First-principles data

We ran r²SCAN-D4/SMD//B3LYP-D4 on the formation of SiF3(OH) and Si(OH)4 from H2O and Si(OH)3(OSiF3) in aqueous solution (undissociated molecules at 1 mol/L in pure water, no explicit solvent) (remark: checked against only a few measurements) and found that its ΔrG(25 °C) is -0.9 kJ/mol.
We ran ωB97M-V/C-PCM//B3LYP-D4 on the aqueous reaction Si(CH3)3(OSiH3) + H2SO4 → Si(CH3)3(OS(O)2(OH)) + SiH3(OH) (undissociated molecules at 1 mol/L in pure water, no explicit solvent) (remark: checked against only a few measurements) and found that its ΔrG(25 °C) is -0.6 kJ/mol.